HSE06 gives Va_In× (site 6 of 8) in In₈As₃Sb₅ [R3m] (48-site supercell) (remark: doubtful: the moment doesn't fit the electron count, so bands are partly filled on this k-mesh) a computed HOMO-LUMO energy gap ΔEHL of 0.000 eV, a total magnetic moment per cell of 1.993 μB and a max. atomic spin moment ms of 0.101 μB.
vdW-DF2 gives P_S (next to 3 Pt) in Sn₂PtS₂Se₄ [P3m1] (substituted fraction x = 1/8) a computed HOMO-LUMO energy gap ΔEHL of 0.000 eV.
mBEEF gives Si4GeSn3 [Amm2] a computed HOMO-LUMO energy gap ΔEHL of 0.000 eV.
HSE06 predicts that Ge substituting for P (next to 2 Nb and 4 Ta) in TaNbAsP [P1] (1 in 12) has a computed HOMO-LUMO energy gap ΔEHL of 0.000 eV.
r2SCAN0 predicts that As_Te (next to 4 Hg) in Hg₄Zn₂Se₃Te₃ [Pm] (substituted fraction x = 1/6) has a computed HOMO-LUMO energy gap ΔEHL of 0.000 eV.
r2SCAN+rVV10 predicts that Ge substituting for Ga (site 1 of 4) in Ga4Al3P3As4 [R3m] (25% Ge) has a computed HOMO-LUMO energy gap ΔEHL of 0.000 eV.
DD-r2SCANH gives Cl_P in chalcopyrite-type ZnSiP₂ (substituted fraction x = 1/16) a computed HOMO-LUMO energy gap ΔEHL of 0.968 eV.
PBEsol+D3(BJ) gives Cuᵢ× in Cd₂SeTe [Pm] (24-site supercell) a computed HOMO-LUMO energy gap ΔEHL of 0.000 eV.
r²SCAN gives Ba2Zn2AsSbF2 [P4mm] a computed HOMO-LUMO energy gap ΔEHL of 0.126 eV.
HSE06 predicts that Pb_P (site 4 of 4) in SrP₃ [C2/m] (substituted fraction x = 1/24) has a computed HOMO-LUMO energy gap ΔEHL of 0.000 eV.
LDA predicts that Fe_Se (site 1 of 2) in ε-InSe (dopant: Fe, 6.25%) has a computed HOMO-LUMO energy gap ΔEHL of 0.000 eV.
HSE06 predicts that Pt substituting for Cu in CuSiO3 [Pmma] (1 in 6) (remark: not the ground state) has a computed HOMO-LUMO energy gap ΔEHL of 3.157 eV, a total magnetic moment per cell of 5 μB and a max. atomic spin moment ms of 0.762 μB.
WC predicts that NiO [Fm-3m] (remark: not the ground state; doubtful: the moment doesn't fit the electron count, so bands are partly filled on this k-mesh) has a computed HOMO-LUMO energy gap ΔEHL of 0.000 eV.
HISS gives Clᵢ× in CsCaMnCl₆ [C2] (27-site supercell) a computed HOMO-LUMO energy gap ΔEHL of 1.791 eV, a total magnetic moment per cell of 11 μB and a max. atomic spin moment ms of 3.886 μB.
HSE06 predicts that Zn_Al in Sr₃Al₂Ge₄ [C2/m] (substituted fraction x = 1/6) has a computed HOMO-LUMO energy gap ΔEHL of 0.000 eV.
PBEsol gives Pd substituting for Zn in Cu2ZnSnS4 [I-42m] (1 in 4) (remark: doubtful: the moment doesn't fit the electron count, so bands are partly filled on this k-mesh) a computed HOMO-LUMO energy gap ΔEHL of 0.000 eV.
HSE06 gives a vanadium substitutional on Bi in eulytite (Bi₄Si₃O₁₂) (substituted fraction x = 1/8) a computed HOMO-LUMO energy gap ΔEHL of 3.256 eV, a total magnetic moment per cell of 2 μB and a max. atomic spin moment ms of 1.862 μB.
PBEsol predicts that S substituting for Te in Cd2HgSe2Te [Imm2] (1 in 5) has a computed HOMO-LUMO energy gap ΔEHL of 0.000 eV.
PBEsol predicts that a neutral Al vacancy (site 2 of 2) in In4GaAl2As7 [R3m] (42-atom cell) has a computed HOMO-LUMO energy gap ΔEHL of 0.000 eV.
GW (G₀W₀@r2SCAN) gives Cl_Se (site 1 of 3) in SeS [P1] (substituted fraction x = 1/12) a computed HOMO-LUMO energy gap ΔEHL of 1.259 eV.
HSE06 gives Va_N× (site 2 of 5) in In₆N₅As [P3m1] (36-site supercell) a computed HOMO-LUMO energy gap ΔEHL of 0.000 eV.
PBEsol gives Va_Zr× (site 1 of 2) in Zr₃Ni₄Bi₂Sb₂ [Fmm2] (33-site supercell) a computed HOMO-LUMO energy gap ΔEHL of 0.000 eV.
TASK predicts that La₂ScFeO₆ [P1̄] (remark: not the ground state) has a computed HOMO-LUMO energy gap ΔEHL of 2.031 eV.
PBEsol gives Sb_Cd in rock-salt CdS (dopant: Sb, 12.5%) a computed HOMO-LUMO energy gap ΔEHL of 0.000 eV.
PBEsol predicts that Co_As (8-fold site) in NbAs₂ [C2/m] (substituted fraction x = 1/24) has a computed HOMO-LUMO energy gap ΔEHL of 0.000 eV.
HSE06 gives a neutral Cu vacancy in Ba2UCu2S5 [C2/m] (30-atom cell) a computed HOMO-LUMO energy gap ΔEHL of 0.510 eV, a total magnetic moment per cell of 5 μB and a max. atomic spin moment ms of 1.807 μB.
rVV10 gives Al₂NP [R3m] a computed HOMO-LUMO energy gap ΔEHL of 0.000 eV.
M06-SX gives Va_Te× (site 2 of 4) in Pb₂SnSeTe₂ [P1] (24-site supercell) a computed HOMO-LUMO energy gap ΔEHL of 0.099 eV.
LDA predicts that Pb_Si (site 6 of 9) in Ge₅Si₉C₂ [Cm] (substituted fraction x = 1/27) has a computed HOMO-LUMO energy gap ΔEHL of 0.000 eV.
B1WC predicts that Mo_Si in β-Y₂Si₂O₇ (substituted fraction x = 1/6) has a computed HOMO-LUMO energy gap ΔEHL of 2.906 eV, a total magnetic moment per cell of 2 μB and a max. atomic spin moment ms of 1.571 μB.
LDA predicts that As_P (site 2 of 5) in SbP₅ [Cm] (substituted fraction x = 1/30) has a computed HOMO-LUMO energy gap ΔEHL of 0.000 eV.
rev-vdW-DF2 gives N_O (site 1 of 6) in WMoO₆ [Pm] (substituted fraction x = 1/24) a computed HOMO-LUMO energy gap ΔEHL of 0.541 eV.